Computed values

Calculations on orthorhombic GaSi2Y2(100) (Immm) (8.0 Å thick film) with r2SCAN+D3(BJ) yield a density of states within about 0.2 eV of the Fermi level of 0.495 states/eV per atom.
Calculations on orthorhombic Co7Cu(100) (Imm2) (3.7 Å thick film) with GGA-PBEsol (remark: doubtful) yield a spin polarisation near the Fermi level of -70.61 %.
With GGA-PBEsol, we obtain for Pt substituting for Pd in PdAu7 (Fm-3m) (1 in 4) a substitution energy of 0.42 eV.
Calculations on tetragonal GeNiSi (P4/mmm) with PBEsol+DMFT yield a largest lasting moment of a d shell in the paramagnet of 0.049 μB, a largest instantaneous moment of a d shell of 0.988 μB and a mass enhancement of the quasiparticles of 1.083.
With r²SCAN, we obtain for a Se_S center (next to 1 Sb) in a sheet of S2Sb (1 of 20 replaced) an electron affinity of 3.35 eV.
Calculations on monoclinic Pd3PtSi8 (C2/m) with GGA-PBEsol (remark: doubtful: the k-mesh, or the interpolation on it, may be too coarse) yield a density of states within about 0.4 eV of the Fermi level of 0.327 states/eV per atom.
With GGA-PBEsol, we obtain for monoclinic Ba3Ga2Pt7 (C2/m) a density of states within about 0.4 eV of the Fermi level of 0.398 states/eV per atom.
With TPSS, we obtain for the (010) surface of Ga3Al2P5 (Imm2) (9.6 Å film) (remark: doubtful: it includes the strain energy of another functional's geometry) a surface energy of 0.72 J/m2.